DFT results

[RPBE] bcc W symmetric tilt Σ9 (114)/[1-10] GB with O solute, one solute atom per 0.85 nm² (remark: the same calculation in r2SCAN missed its lab check): E_seg at the most stable segregation site, relative to an interstitial site in bulk W (negative if bound) = -2.84 eV